Calculated properties

| Compound | Theory | Remark | Result |
|---|---|---|---|
| Mn<sub>2</sub>Au(103) [I4/mmm] on a lanthanum vanadate (010) [P2<sub>1</sub>/c] substrate | r2SCAN+rVV10 | this method failed a lab check: work of separation | ideal work of separation (W<sub>sep</sub>) 1.15 J m⁻² |
| platinum(111) [Fm-3m] on a Cu<sub>2</sub>SiS<sub>3</sub>(010) [Cc] substrate | r2SCAN+rVV10 | this method failed a lab check: work of separation | ideal work of separation (W<sub>sep</sub>) 2.12 J m⁻² |
| hafnium digermanide (010) [Cmcm] on a Bi<sub>2</sub>GeO<sub>5</sub>(100) [Cmc2<sub>1</sub>] substrate | r2SCAN+rVV10 | this method failed a lab check: work of separation | ideal work of separation (W<sub>sep</sub>) 2.53 J m⁻² |
| vanadium nitride (001) with a rhenium(0001) overlayer | r2SCAN+rVV10 | - | separation work 2.75 J m⁻²; work of adhesion (capped at twice the metal surface energy) 2.75 J m⁻²; contact angle 98 deg; vertical distance across the interface 2.03 Å |
| Fm-3m LaS(100) on R-3m KErTe2(10-14) | r2SCAN+rVV10 | this method failed a lab check: work of separation | ideal work of separation (W<sub>sep</sub>) 0.58 J m⁻² |
| Zr<sub>5</sub>Al<sub>3</sub>C(10-10) [P6<sub>3</sub>/mcm] on an iron disulfide (100) [Pa-3] substrate | r2SCAN+rVV10 | this method failed a lab check: work of separation | ideal work of separation (W<sub>sep</sub>) 2.52 J m⁻² |
| zinc oxide (11−20) with a cadmium(0001) overlayer | r2SCAN+rVV10 | this method failed a lab check: a work of adhesion's change between two substrates | separation work 0.93 J m⁻²; work of adhesion (capped at twice the metal surface energy) 0.92 J m⁻²; contact angle 0 deg |
| lutetium pyrosilicate (010) [C2/m] on a tin selenide (100) [Pnma] substrate | r2SCAN+rVV10 | - | ideal work of separation (W<sub>sep</sub>) 0.70 J m⁻²; minimum distance across the interface d<sub>min</sub> 2.21 Å; interface dipole potential -1.15 eV |
| F-43m CdSe(110) on I41/amd TiO2(101) | r2SCAN+rVV10 | - | ideal work of separation (W<sub>sep</sub>) 0.33 J m⁻²; minimum distance across the interface d<sub>min</sub> 2.40 Å; interface dipole potential -0.01 eV |
| yttrium monosilicide (010) [Cmcm] on a tin disulfide (0001) [P-3m1] substrate | r2SCAN+rVV10 | this method failed a lab check: work of separation | ideal work of separation (W<sub>sep</sub>) 1.89 J m⁻² |
| TaN-terminated ditantalum nitride (−12−11) with a gold(001) overlayer | r2SCAN+rVV10 | - | separation work 3.53 J m⁻²; work of adhesion (capped at twice the metal surface energy) 2.79 J m⁻²; contact angle 0 deg; vertical distance across the interface 2.06 Å |
| Cmc21 BaZnF4(010) on I-42d AgAlSe2(101) | r2SCAN+rVV10 | - | ideal work of separation (W<sub>sep</sub>) 0.63 J m⁻²; minimum distance across the interface d<sub>min</sub> 1.70 Å; interface dipole potential -2.22 eV |
| vanadium nitride (100) [Fm-3m] on a scandium disilicate (010) [C2/m] substrate | r2SCAN+rVV10 | this method failed a lab check: work of separation | ideal work of separation (W<sub>sep</sub>) 1.16 J m⁻² |
| zirconium disilicide (001) [Cmcm] on a Hf<sub>2</sub>Te(001) [C2/m] substrate | r2SCAN+rVV10 | - | ideal work of separation (W<sub>sep</sub>) 1.82 J m⁻²; minimum distance across the interface d<sub>min</sub> 2.70 Å; CPD 1.00 eV |
| Al(001) on Ti-ended TiB2(0001) (aluminium diboride structure) | r2SCAN+rVV10 | - | separation work 4.26 J m⁻²; work of adhesion (capped at twice the metal surface energy) 2.39 J m⁻²; contact angle 0 deg; vertical distance across the interface 2.17 Å |
| yttrium tetraboride (100) [P4/mbm] on a silver indium sulfide (101) [I-42d] substrate | r2SCAN+rVV10 | this method failed a lab check: work of separation | ideal work of separation (W<sub>sep</sub>) 1.98 J m⁻² |
| Cmcm La3TaO7(001) on F-43m AlP(110) | r2SCAN+rVV10 | - | ideal work of separation (W<sub>sep</sub>) 1.85 J m⁻²; minimum distance across the interface d<sub>min</sub> 1.80 Å; interface dipole potential -2.37 eV |
| Ti<sub>9</sub>Se<sub>2</sub>(100) [Pbam] on a boron nitride (110) [F-43m] substrate | r2SCAN+rVV10 | this method failed a lab check: work of separation | ideal work of separation (W<sub>sep</sub>) 2.75 J m⁻² |
| HfRu(110) [Pm-3m] on a magnesium tungstate (010) [P2/c] substrate | r2SCAN+rVV10 | this method failed a lab check: work of separation | ideal work of separation (W<sub>sep</sub>) 1.40 J m⁻² |
| P63mc ZnS(10-10) [4H polytype] on Fm-3m GeTe(111) | r2SCAN+rVV10 | - | ideal work of separation (W<sub>sep</sub>) 0.45 J m⁻²; minimum distance across the interface d<sub>min</sub> 2.42 Å; interface dipole potential 0.72 eV |
| Fm-3m LaMg3(100) on I4mm Pb2ZrTiO6(110) [perovskite (100)] | r2SCAN+rVV10 | this method failed a lab check: work of separation | ideal work of separation (W<sub>sep</sub>) 1.76 J m⁻² |
| Nb<sub>3</sub>Si<sub>2</sub>(100) [P4/mbm] on a cadmium germanium arsenide (110) [I-42d] substrate | r2SCAN+rVV10 | this method failed a lab check: work of separation | ideal work of separation (W<sub>sep</sub>) 2.39 J m⁻² |
| yttrium disilicide (10-10) [P6/mmm] on an InGaN<sub>2</sub>(100) [Pmc2<sub>1</sub>] [wurtzite (11-20)] substrate | r2SCAN+rVV10 | this method failed a lab check: work of separation | ideal work of separation (W<sub>sep</sub>) 2.33 J m⁻² |
| Pt<sub>3</sub>Si(110) [C2/m] on a magnesium dititanate (110) [Cmcm] substrate | r2SCAN+rVV10 | this method failed a lab check: work of separation | ideal work of separation (W<sub>sep</sub>) 1.33 J m⁻² |